DFT results

Compound & System & Functional & Result \\
\hline
gaseous AlH(OtBu) & name: (tert-butoxo)hydridoaluminium & ωB97X-D3(BJ) & r(Al-H) (center to ligand) 1.606 angstrom; Al–O separation 1.693 angstrom; ∠H–Al–O 114 ° \\
gaseous AlH2(nBu)⁺ & doublet, cation of: butyldihydridoaluminium & ωB97X-D3(BJ) & r(Al-H) (center to ligand) 1.559 angstrom; r(Al-C) (center to ligand) 2.236 angstrom; C-Al-H bond angle (min.) 105 °; maximum C-Al-H angle 106 °; θ(H–Al–H) 141 ° \\